We ran r2SCAN on r2SCAN+rVV10 geometries on intact adsorbed H2O2 on clean p(2×2)-reconstructed Si$_{0.5}$Ge$_{0.5}$(100) surface with asymmetric dimers (surface coverage 0.82 nm⁻²) (remark: one random arrangement of the alloy; at best metastable, as a reacted form is lower) and found that its change in the vacuum energy level from the adsorbate-free to the adsorbate-covered surface is -0.13 eV.